Simulation summary

Within r²SCAN+rVV10, Pd4MgO8 (R-3m) (+3.6% shear, axes [11-20] and [1-100]) (remark: doubtful: the cells may differ in a second way, such as a distortion that only some of them made, so their differences needn't come from the stated change) is found to have a density of states within about 0.4 eV of the Fermi level of 0.457 states/eV per atom.